Ga5Al3Te3Se5 [P3m1, no. 156] / r2SCAN+D3(BJ) / electron effective mass 0.51 m_e
Be2Zn2STe3 [Pmm2, no. 25] / PBEsol+U / electron effective mass 0.34 m_e